Computed values

[r2SCAN with semicore states] amorphous multicomponent oxide with In, Ga and Zn cations in a mole ratio of 1:1:2, O atom (bonded to 1 Ga and 3 Zn at 1.92 to 2.02 Å), non-defective cell, melt-quench realization 3 (remark: such values missed their lab check; a learned potential made the glass): quadrupole coupling C_Q of ¹⁷O = 0.97 MHz
[RPBE on rescaled rev-vdW-DF2 geometries] one Ti-for-Al substitution 5.4 Å deep in Al3Ti(110) with Al termination (remark: the same calculation in rev-vdW-DF2 missed its lab check on pure metals): substitution energy (Ti taken from solid Ti, Al returned to solid Al) = 0.74 eV
[LAK on r2SCAN geometries] amorphous InGaZnO4 of low density (5.53 g/cm³), O atom (bonded to 2 Ga at 1.77 to 1.78 Å), defect-free, quenched sample 7 (remark: such values missed their lab check; a learned potential made the glass): quadrupole coupling C_Q of ¹⁷O = 4.65 MHz
[r2SCAN+rVV10] α-cristobalite SiO2 cut along the (101) plane and hydroxylated to 4.9 Q³ Si–OH groups per nm², etch step (*O)2ZrF2 + HF(g) + H2O(g) → (*O)ZrF3···*OH + H2O(g) (HF adding across the Zr-O back bond, with H2O as the proton's relay; once the site has reacted with 1 HF; Zr in place of the reacting Si atom; the site also has a dative bond to *OH), lateral cell size: 1.63 nm² (remark: charges from the smooth valence density): Bader charge of the reacting Zr atom at the transition state = 2.80 e, Bader charge of the reacting F atom at the transition state = -0.76 e
[a collision-limit estimate on ωB97M-V//PBE0-D3(BJ)] gas-phase reaction [Ge(OMe)2]2 → 2 Ge(OMe)2 (remark: not checked against measurements): log10 of an upper bound on the high-pressure rate constant in s⁻¹ (200 °C) = 7.6, log10 of an upper bound on the high-pressure rate constant in s⁻¹ (300 °C) = 9.7, log10 of an upper bound on the high-pressure rate constant in s⁻¹ (400 °C) = 11.2
[r2SCAN+rVV10] surface obtained from bare rutile TiO2(110) by removing 2.6 O per nm² and incorporating 2 Br for every O lost, in-plane supercell area: 1.15 nm2 (remark: a rebuilt layer, which a real surface needn't reach; from a provisional projection; sensitive to the slab's thickness): mean Br-Ti ICOHP (added Br bonded to 2 Ti) = -2.58 eV, mean Br-Ti bond order ICOBI (added Br bonded to 2 Ti) = 0.50
[a collision-limit estimate on r2SCAN-D4//PBE0-D3(BJ)] the gas-phase reaction InCl(NH2)2 → InCl(NH2) + NH2 (remark: not checked against measurements): log10 of an upper bound on the high-pressure rate constant in s⁻¹ (200 °C) = -11.2, log10 of an upper bound on the high-pressure rate constant in s⁻¹ (300 °C) = -6.0, log10 of an upper bound on the high-pressure rate constant in s⁻¹ (400 °C) = -2.4
[HSE06 on r2SCAN geometries] amorphous multicomponent oxide with In, Ga and Zn cations in a mole ratio of 4:2:3, O atom (bonded to 3 In and 1 Ga at 1.95 to 2.21 Å), non-defective cell, melt-quench realization 5 (remark: such values missed their lab check; a learned potential made the glass): quadrupole coupling C_Q of ¹⁷O = -2.47 MHz
[optB88-vdW//rev-vdW-DF2] reaction Ru(EtCp)2* → Ru(cyclo[C(CHCH3)CHCHCHCH])(EtCp)* + H* on Ru(10-11) (remark: this method puts whole depositions too far uphill): reaction energy (each species adsorbed separately) = -2.77 eV
[r2SCAN+rVV10] 2×1-reconstructed (100) face of silicon with one hydrogen atom chemisorbed on every dimer atom, band of the twist of CH2 bonded to two C (one mode per cell) at the reacting site after the step Si-H* + Si(nPr)(OMe)3 → Si-Si(nPr)(OMe)2* + MeOH, slab model with a cell area of 1.2 nm² (remark: the product may have lower forms): harmonic wavenumber = 1322 cm-1, harmonic wavenumber with D in place of H = 970 cm-1
[r2SCAN+rVV10] amorphous hydrogenated silicon carbonitride (a-SiCN:H) containing 21 at.% hydrogen (Si46N32C26H28 model), one HF molecule, most favorable site in one cell, center to nearest glass atom 2.22 Å before insertion, shortest contact after insertion 1.60 Å for H–N, no thermal motion (remark: the glass is a bond-switching model; for the intact gas, which may also react with the glass): Bader charge of the molecule = -0.10 e, bond length in the molecule = 0.999 Å, largest displacement of an atom of the glass = 0.42 Å, strain energy of the glass = 0.13 eV
[r2SCAN-D4/SMD//B3LYP-D4] H3O⁺-mediated Ga–P bond hydrolysis in Ga(OH)2(H2O)–PH2 (GaP cluster model) in aqueous solution, extra explicit H2O: 2, etchant: 1 mol/L, reaction type: hydrolysis (remark: this method missed its lab check; the metal has fewer neighbors than in many solids, so may react far more easily than its film; the metal may hold too few waters; ωB97M-V's barriers on metals are below measured ones): Gibbs energy barrier at 25 °C (largest rise from the reactants or any minimum reached first) = 54.8 kJ/mol, log10 of the Eyring rate per bond in s⁻¹ (25 °C, 1 mol/L of etchant) = 3.2
[scalar-relativistic r2SCAN] isolated neutral C–Si atom pair, lowest-energy spin-unrestricted solution found: net number of unpaired spins (1.5 Å apart) = 2
[ωB97M-V//PBE0-D3(BJ)] gas-phase reaction SiH3(OSiMe3) → SiH3 + OSiMe3 (remark: not checked against measurements): bond dissociation enthalpy at 298 K = 535.4 kJ/mol, Gibbs energy of reaction at 298 K and 1 bar = 488 kJ/mol, Gibbs energy of reaction at 500 K and 1 bar = 453 kJ/mol, Gibbs energy of reaction at 700 K and 1 bar = 418 kJ/mol
[r2SCAN meta-GGA] amorphous Ga2O3, Ga atom (bonded to 4 O at 1.83 to 1.87 Å) (the 2nd highest in coupling of 3 such), non-defective cell, melt-quench realization 4 (remark: such values missed their lab check; a learned potential made the glass): quadrupole coupling C_Q of ⁷¹Ga = 13.4 MHz, field-gradient asymmetry η = 0.88
[ωB97X-D3(BJ)] the gas-phase reaction Hf(N(CH3)2)3Cp + SiH3NHSiH3 → Hf(N(SiH3)2)(N(CH3)2)2Cp + HN(CH3)2, second reactant: a molecular model of an imide bridge; surface modeled: silicon nitride: Hf-N distance (new bond in the first product) = 2.09 Å, Hf-N Mayer bond order (new bond in the first product) = 0.88, Hirshfeld charge on the Hf in the first product = 0.64 e, H-N distance (new bond in the second product) = 1.01 Å, H-N Mayer bond order (new bond in the second product) = 0.98